pristine (111) facet of Ni, ordered monolayer of the phosphonic acid C12H27O3P (R-PO(OH)2 → RPO3* + H2, R = dodecyl), coverage 3.85 molecules nm⁻², 1 per surface cell; optB88-vdW on rev-vdW-DF2 geometries (remark: not checked against measurements); SAM formation energy per molecule vs the unfunctionalized surface and gas-phase precursor (negative if exothermic): -1.83 eV
amorphous In-Zn mixed oxide with a molar In-to-Zn ratio of 1:5, Zn atom (with a share of the trapped electrons; neighbours O at 1.98, 2.08 and 2.16 Å; nearest metal Zn at 2.58 Å; 1.58 Å from the defect) at an O vacancy with one H 2.2 Å away (charge -1; as H on metal; the missing O was bonded to 4 Zn; the metals nearest to the vacant site are Zn at 1.6 Å, Zn at 1.6 Å, Zn at 1.9 Å, Zn at 2.3 Å and Zn at 3.4 Å); r2SCAN meta-GGA (remark: not checked against measurements; a learned potential made the glass; it may ionize in a larger cell; metals trap two of the electrons, and in HSE06 such forms are almost never as stable as charge +1; without the cell's charged background, about 0.2 eV higher per unit of positive charge; with the core hole its sign may differ); Zn 1s binding energy shift in the initial-state approximation, relative to the Zn mean in the pristine film: 0.81 eV; initial-state Zn 1s core-level binding energy shift relative to the same atom in the defect-free structure: 0.92 eV